r2SCAN+rVV10 run on hexagonal KAl2GeAs in P6_3mc, #186 finished: B0 = 45 GPa
r²SCAN run on tetragonal MgCo2O4 in P4_122, #91, (100) surface (remark: may be polar) finished: γ_surf = 1.71 J/m²
r2SCAN+rVV10 run on orthorhombic Cd2SeS in Pna2_1, #33 finished: G = 15 GPa, Young's modulus E = 41 GPa
LDA run on Cs8Pt in I4/m, compare: mixture finished: V_LDA = 75.46 Å³/atom, energy of formation ΔEf (DFT-LDA) = 0.033 eV per atom
r2SCAN+rVV10 run on Cu3Au-type La3In (remark: the magnetic order is undecided) finished: total magnetic moment per atom = 0.17 μB/atom
r²SCAN run on TeO3 in R-3c finished: mass per unit volume = 6.32 g/cm^3, E_coh = 3.63 eV per atom [experiment: density 5.07 g/cm³]
r²SCAN run on tetragonal La2GeS in I4_1/amd, #141 finished: formation energy = -1.75 eV per atom
r2SCAN+rVV10 run on cubic MgIn3N4 in P-43m, #215 finished: Drude plasma frequency for E ∥ a = 2.89 eV, ħω_p,b = 2.89 eV, plasma frequency along the c axis = 2.89 eV, ħω_p (largest principal component) = 2.89 eV
Boltzmann transport at a constant relaxation time (r2SCAN's bands fitted to HSE06's, with spin-orbit coupling) run on tetragonal Cu2CdSiS4 in P-42m, #111, temperature: 600, bands: hse06, doping: 21 finished: doping-optimized n-type power factor at 600 K for a 10 fs scattering time = 11.8 μW/(cm K²), maximum n-type power factor along the best axis at 600 K (τ = 10 fs) = 12.1 μW/(cm K²), peak σS² along the most favorable axis relative to σS² along the least favorable axis at equal n-type doping (600 K) = 1.1, S (p-type, 10²¹ cm⁻³, 600 K, constant τ) = 107 μV/K, conductivity effective mass m*c at 600 K for a hole concentration of 10²¹ cm⁻³ = 1.54 m₀, Nv*K* (p = 10²¹ cm⁻³, T = 600 K) = 1.4
vdW-DF-cx run on rhombohedral ScSbTe3 in R3m, #160 finished: formation energy = -0.67 eV per atom
r2SCAN+rVV10 run on monoclinic AsTe2 in P2_1/c, #14 finished: formation energy = 0.02 eV per atom
r²SCAN run on tetragonal Zn2Ge5N8 in P-42m, #111 finished: total magnetic moment per atom = 0.00 μB/atom